Calculated properties

1. Sc3OsC4 (Immm): r2SCAN net magnetization 0.00 μ_B/atom
2. BaCuInS$_3$ (Cmcm): r2SCAN net magnetization 0.00 μ_B/atom
3. B33 ZrAl: r2SCAN net magnetization 0.00 μ_B/atom
4. BaMg$_2$(AsO$_4$)$_2$ (R-3): r2SCAN net magnetization 0.00 μ_B/atom
5. Au2Zn2Sb (I4/mmm): PBEsol net magnetization 0.00 μ_B/atom
6. thortveitite-type magnesium diarsenate: r2SCAN net magnetization 0.00 μ_B/atom
7. Pb2ZnTeO6 (R3m): r2SCAN net magnetization 0.00 μ_B/atom
8. molybdenum sulfoselenide (P3m1): vdW-DF3-opt2 net magnetization 0.00 μ_B/atom
9. LaNi$_2$Al$_3$ (P6/mmm): r2SCAN net magnetization 0.00 μ_B/atom
10. double perovskite Cs$_2$AgAsCl$_6$: HSE06+D3 net magnetization 0.00 μ_B/atom
11. AuI$_2$Br (P4$_1$2$_1$2): r²SCAN+rVV10 net magnetization 0.00 μ_B/atom
12. calcium dioxide (C2/c): HSE06 net magnetization 0.00 μ_B/atom